Computed values

* ZrPt5Au2 [Fmmm]: DFT-r2SCAN mean Bader charge on zirconium atoms 1.96 e, mean Bader charge on platinum atoms -0.35 e, mean Bader charge on gold atoms -0.10 e
* CeMo3(BO3)4 [R32]: r2SCAN+U mean Bader charge on cerium atoms 2.26 e, mean Bader charge on molybdenum atoms 2.06 e, mean Bader charge on boron atoms 2.42 e, mean Bader charge on oxygen atoms -1.51 e
* C10H12MnN6O2Se2 [P21/c]: r2SCAN+rVV10 mean Bader charge on manganese atoms 1.58 e, mean Bader charge on carbon atoms 0.59 e, mean Bader charge on oxygen atoms -1.28 e, mean Bader charge on nitrogen atoms -1.37 e, mean Bader charge on hydrogen atoms 0.28 e, mean Bader charge on selenium atoms -0.05 e
* Ca2Pd3In5 [Cmc21]: DFT-r2SCAN mean Bader charge on calcium atoms 1.38 e, mean Bader charge on palladium atoms -1.08 e, mean Bader charge on indium atoms 0.10 e
* Cs2Se2S [Cmc21]: r2SCAN+rVV10 mean Bader charge on cesium atoms 0.78 e, mean Bader charge on selenium atoms -0.58 e, mean Bader charge on sulfur atoms -0.41 e
* Sr2Cu3Ge [Fmmm]: DFT-r2SCAN mean Bader charge on strontium atoms 1.37 e, mean Bader charge on copper atoms -0.57 e, mean Bader charge on germanium atoms -1.03 e
* MoSnSb [Fddd]: DFT-r2SCAN mean Bader charge on molybdenum atoms 0.19 e, mean Bader charge on tin atoms 0.04 e, mean Bader charge on antimony atoms -0.24 e
* NaSr2BiO [P4/mmm]: r2SCAN+rVV10 mean Bader charge on sodium atoms 0.82 e, mean Bader charge on strontium atoms 1.40 e, mean Bader charge on bismuth atoms -2.05 e, mean Bader charge on oxygen atoms -1.57 e
* Fe5Pt6Ga [Immm]: DFT-r2SCAN mean Bader charge on iron atoms 0.79 e, mean Bader charge on platinum atoms -0.79 e, mean Bader charge on gallium atoms 0.80 e
* ScPd3In2 [P-3m1]: DFT-r2SCAN mean Bader charge on scandium atoms 1.64 e, mean Bader charge on palladium atoms -0.86 e, mean Bader charge on indium atoms 0.46 e
* TaNiRuRh [Pmmm]: DFT-r2SCAN mean Bader charge on tantalum atoms 1.47 e, mean Bader charge on nickel atoms -0.23 e, mean Bader charge on ruthenium atoms -0.53 e, mean Bader charge on rhodium atoms -0.71 e
* Ag2Au6Zn3 [C2/m]: DFT-r2SCAN mean Bader charge on silver atoms 0.13 e, mean Bader charge on gold atoms -0.36 e, mean Bader charge on zinc atoms 0.62 e
* Nd3Ru2Ge2 [Pbcm]: DFT-r2SCAN mean Bader charge on neodymium atoms 1.35 e, mean Bader charge on ruthenium atoms -1.10 e, mean Bader charge on germanium atoms -0.92 e
* C36H16N4O2 [P-1]: r2SCAN+rVV10 mean Bader charge on carbon atoms 0.18 e, mean Bader charge on hydrogen atoms 0.08 e, mean Bader charge on oxygen atoms -1.20 e, mean Bader charge on nitrogen atoms -1.29 e
* ordered LaMg0.75Zn0.25 [P4/mmm]: DFT-r2SCAN mean Bader charge on lanthanum atoms 0.76 e, mean Bader charge on magnesium atoms -0.57 e, mean Bader charge on zinc atoms -1.32 e
* Sr4BiSbN [Cmcm]: r2SCAN+rVV10 mean Bader charge on strontium atoms 1.38 e, mean Bader charge on bismuth atoms -1.82 e, mean Bader charge on antimony atoms -1.90 e, mean Bader charge on nitrogen atoms -1.80 e
* Mg2Pd3Au3 [Pmmm]: DFT-r2SCAN mean Bader charge on magnesium atoms 1.63 e, mean Bader charge on palladium atoms -0.47 e, mean Bader charge on gold atoms -0.62 e
* BaPb4Zr2Ti3O15 [Pm]: DFT-r2SCAN mean Bader charge on barium atoms 1.58 e, mean Bader charge on lead atoms 1.41 e, mean Bader charge on zirconium atoms 2.65 e, mean Bader charge on titanium atoms 2.29 e, mean Bader charge on oxygen atoms -1.29 e
* triple perovskite LiBa3Os2O9: DFT-r2SCAN mean Bader charge on lithium atoms 0.92 e, mean Bader charge on barium atoms 1.63 e, mean Bader charge on osmium atoms 2.27 e, mean Bader charge on oxygen atoms -1.15 e
* BiAlO3 [C2/c]: DFT-r2SCAN mean Bader charge on bismuth atoms 1.97 e, mean Bader charge on aluminum atoms 2.59 e, mean Bader charge on oxygen atoms -1.52 e
* LaIrPtP2 [P4/nmm]: DFT-r2SCAN mean Bader charge on lanthanum atoms 1.64 e, mean Bader charge on iridium atoms -0.62 e, mean Bader charge on platinum atoms -0.52 e, mean Bader charge on phosphorus atoms -0.25 e
* BaIr4Bi12 [Im-3]: r2SCAN+rVV10 mean Bader charge on barium atoms 1.24 e, mean Bader charge on iridium atoms -0.85 e, mean Bader charge on bismuth atoms 0.18 e
* Tl3AcSc2Te6 [C2/m]: r2SCAN+rVV10 mean Bader charge on thallium atoms 0.48 e, mean Bader charge on scandium atoms 1.70 e, mean Bader charge on actinium atoms 1.88 e, mean Bader charge on tellurium atoms -1.12 e
* β-TiCl3 [P63/mcm]: r2SCAN+U+rVV10 mean Bader charge on titanium atoms 1.89 e, mean Bader charge on chlorine atoms -0.63 e